Computed values

According to DFT-r2SCAN, PbPdF$_5$ (C2/c, #15) has a V$_{zz}$(Pb) of -3.34 ×10²¹ V/m² and a η of the EFG at Pb of 0.81.
According to r²SCAN+U+rVV10, LiMoBr6 (C2/m) has a V$_{zz}$(Li) of 0.163 ×10²¹ V/m², a η of the EFG at Li of 0.05, a modulus of the lithium nuclear quadrupole coupling e²Qq/h of 0.158 MHz, a highest ν$_{NQR}$(Li) of 0.079 MHz, a V$_{zz}$(Mo) of 10.2 ×10²¹ V/m² and a η of the EFG at Mo of 0.06.